r2SCAN+rVV10 gives a neutral Mg atom on Ga's site in H-covered GaN(000-1) (H on three top atoms in four, 1.05 nm² cell) (remark: this method missed its lab check; may include the trapping of the dopant's carrier; the polar slab has an unscreened field) a ΔE_seg(L6→L2), negative for favourable segregation of -0.58 eV and a layer-6-to-layer-4 segregation energy, negative values favour segregation of -0.24 eV. HSE06-D3(BJ)//r2SCAN+rVV10 predicts that a neutral Ga atom on Si's site in (000-1) face of 4H-SiC terminated by hydrogen (periodic cell with a 0.98 nm² cross section) (remark: r2SCAN+rVV10 missed its lab check; a state is metallic, and so sensitive to the k-mesh; its electronic state is in doubt) has a segregation energy from the sixth atomic layer to the second atomic layer (negative if favourable) of 0.09 eV and a segregation energy from the sixth atomic layer to the fourth atomic layer (negative if favourable) of 0.02 eV. HSE06-D3(BJ)//r2SCAN+rVV10 gives a neutral In atom on Ga's site in H-covered GaN(000-1) (H on three top atoms in four, 1.05 nm² cell) (remark: r2SCAN+rVV10 missed its lab check) a ΔE_seg(L6→L2), negative for favourable segregation of -0.04 eV and a layer-6-to-layer-4 segregation energy, negative values favour segregation of -0.07 eV. r2SCAN+rVV10 gives a neutral P atom on C's site in (0001) face of 4H-SiC terminated by hydrogen (periodic cell with a 0.98 nm² cross section) (remark: this method missed its lab check; a state is metallic, and so sensitive to the k-mesh) a segregation energy from the sixth atomic layer to the second atomic layer (negative if favourable) of -0.63 eV and a segregation energy from the sixth atomic layer to the fourth atomic layer (negative if favourable) of -0.11 eV. HSE06-D3(BJ)//r2SCAN+rVV10 predicts that a neutral C atom on N's site in clean GaN(0001)-2×2 with Ga adatoms (1.05 nm² cell) (remark: r2SCAN+rVV10 missed its lab check; the polar slab has an unscreened field) has a ΔE_seg(L6→L2), negative for favourable segregation of -0.60 eV and a layer-6-to-layer-4 segregation energy, negative values favour segregation of -0.32 eV. r2SCAN+rVV10 gives a neutral O atom on N's site in GaN(0001)-2×2, N adatom structure, H-covered (1.05 nm² slab cell) (remark: this method missed its lab check; the polar slab has an unscreened field) a ΔE_seg(L6→L2), negative for favourable segregation of -0.70 eV and a layer-6-to-layer-4 segregation energy, negative values favour segregation of -0.30 eV. RPBE//r2SCAN+rVV10 predicts that a neutral P atom on N's site in Ga-adatom-stabilized clean GaN(0001)-(2×2) surface (1.05 nm² slab cell) (remark: r2SCAN+rVV10 missed its lab check) has a ΔE_seg(L6→L2), negative for favourable segregation of -1.15 eV. RPBE//r2SCAN+rVV10 gives a neutral Si atom on Ga's site in clean GaAs(111)B(2×2) slab (1.66 nm² slab cell) (remark: r2SCAN+rVV10 missed its lab check; its electronic state is in doubt) a ΔE_seg(L6→L2), negative for favourable segregation of -0.24 eV. HSE06-D3(BJ)//r2SCAN+rVV10 gives a neutral Al atom on Ga's site in H/GaN(000-1) (75% H coverage of the top-layer atoms, lateral cell area 1.05 nm²) (remark: r2SCAN+rVV10 missed its lab check) a ΔE_seg(L6→L2), negative for favourable segregation of 0.00 eV and a layer-6-to-layer-4 segregation energy, negative values favour segregation of 0.00 eV. RPBE//r2SCAN+rVV10 predicts that a neutral S atom on Si's site in H-covered Si(110) (1.25 nm² cell) (remark: r2SCAN+rVV10 missed its lab check) has a ΔE_seg(L6→L2), negative for favourable segregation of 0.16 eV, a subsurface segregation energy from layer 6 to layer 3, negative if favored of 0.07 eV, a layer-6-to-layer-4 segregation energy, negative values favour segregation of 0.00 eV and a segregation energy from the sixth atomic layer to the top atomic layer, with that site's H gone to the gas as ½ H2 (negative if favourable) of -1.24 eV.